crystal	system	functional	remark	result
m-phase HfO2(001) on an amorphous SiO2 layer	interstitial H (charge -1; 1.3 Å into the amorphous SiO2 from the interface; nearest its centre are H at 0.0 Å, Si at 1.4 Å and O at 2.2 Å) in a stack	PBEsol on HSE06 geometries	atoms' shifts narrowly missed their lab check; one small model of the interface	initial-state contribution to the defect-induced O 1s binding-energy shift of an atom 3.3 Å from the defect's center -0.28 eV; defect-induced initial-state O 1s binding-energy shift for one atom 3.4 Å from the defect center (lower-valued of 2 site types at that distance) -0.35 eV; change in O 1s binding energy on introducing the defect (initial-state model, single atom, higher in value of 2 kinds of site 3.4 Å from the defect centre) -0.10 eV; initial-state contribution to the defect-induced O 1s binding-energy shift of an atom 3.5 Å from the defect's center -0.81 eV
SiO2/Si(001) (model 2)	regular Si-Si bond with added H and NH2 (charge 0; 0.4 Å into the Si from the interface; nearest its centre are Si at 0.5 Å, O at 1.4 Å and O at 1.5 Å) in a stack	PBEsol on HSE06 geometries	atoms' shifts narrowly missed their lab check; one small model of the interface	initial-state contribution to the defect-induced O 1s binding-energy shift of an atom 4.8 Å from the defect's center -0.23 eV; initial-state contribution to the defect-induced Si 2p binding-energy shift of an atom 4.9 Å from the defect's center 0.00 eV; initial-state contribution to the defect-induced O 1s binding-energy shift of an atom 5.2 Å from the defect's center 0.15 eV; initial-state contribution to the defect-induced Si 2p binding-energy shift of an atom 5.2 Å from the defect's center -0.12 eV; initial-state contribution to the defect-induced Si 2p binding-energy shift of an atom 6.4 Å from the defect's center -0.35 eV
a-SiO2 on a-InGaZnO4 (model 2)	O vacancy (charge +2; 0.4 Å into the amorphous SiO2 from the interface; nearest its centre are Si at 2.1 Å, In at 2.4 Å and O at 2.4 Å) in a stack	PBEsol on HSE06 geometries	atoms' shifts narrowly missed their lab check; one small model of the interface; includes a wider rearrangement of the stack	initial-state contribution to the defect-induced O 1s binding-energy shift of an atom 3.4 Å from the defect's center -0.04 eV; initial-state contribution to the defect-induced O 1s binding-energy shift of an atom 3.6 Å from the defect's center 0.76 eV; initial-state contribution to the defect-induced O 1s binding-energy shift of an atom 3.7 Å from the defect's center 1.46 eV; initial-state contribution to the defect-induced Ga 2p binding-energy shift of an atom 3.7 Å from the defect's center 0.44 eV; initial-state contribution to the defect-induced Zn 2p binding-energy shift of an atom 3.7 Å from the defect's center 0.65 eV; initial-state contribution to the defect-induced In 3d binding-energy shift of an atom 4.8 Å from the defect's center 0.21 eV
4H-SiC/SiO2 heterostructure formed on the polar faces (model no. 4)	C dangling bond (backed by three C, a C on a Si site of the top layer) with added F (charge 0; 0.2 Å into the 4H-SiC from the interface at the Si face (0001) of 4H-SiC; nearest its centre are C at 0.7 Å, F at 0.7 Å and C at 1.9 Å) in a stack	PBEsol on HSE06 geometries	atoms' shifts narrowly missed their lab check; one small model of the interface	initial-state contribution to the defect-induced O 1s binding-energy shift of an atom 3.6 Å from the defect's center -0.10 eV; initial-state contribution to the defect-induced C 1s binding-energy shift of an atom 3.7 Å from the defect's center 0.04 eV
MIM structure with a monoclinic HfO2(010) dielectric, TiN(001) electrodes and 3.7 × 10¹⁴ cm⁻² of excess O	C on O's site (2.2 Å into the monoclinic HfO2(010) from the electrode's outer plane; nearest its centre are C at 0.0 Å, Ti at 1.9 Å and Hf at 2.2 Å) in a stack	PBEsol on r2SCAN geometries	atoms' shifts narrowly missed their lab check; one small model of the interface	initial-state contribution to the defect-induced O 1s binding-energy shift of an atom 3.1 Å from the defect's center 0.08 eV; initial-state contribution to the defect-induced O 1s binding-energy shift of an atom 3.3 Å from the defect's center 0.00 eV; initial-state contribution to the defect-induced Hf 4f binding-energy shift of an atom 3.4 Å from the defect's center -0.02 eV
HfO2/SiO2 on Si(001)	Si dangling bond (backed by two Si and one O) with added OH (charge 0; 0.2 Å into the amorphous SiO2 from the Si/SiO2 interface at the channel's upper face; nearest its centre are O at 0.5 Å, H at 1.0 Å and Si at 1.3 Å) in a stack	PBEsol on HSE06 geometries	atoms' shifts narrowly missed their lab check; one small model of the interface	initial-state contribution to the defect-induced O 1s binding-energy shift of an atom 3.7 Å from the defect's center 0.08 eV; initial-state contribution to the defect-induced Si 2p binding-energy shift of an atom 3.9 Å from the defect's center -0.02 eV; defect-induced initial-state Si 2p binding-energy shift for one atom 4.0 Å from the defect center (lower-valued of 2 site types at that distance) -0.01 eV; change in Si 2p binding energy on introducing the defect (initial-state model, single atom, higher in value of 2 kinds of site 4.0 Å from the defect centre) 0.07 eV; initial-state contribution to the defect-induced Si 2p binding-energy shift of an atom 4.1 Å from the defect's center 0.06 eV; initial-state contribution to the defect-induced Si 2p binding-energy shift of an atom 4.7 Å from the defect's center -0.01 eV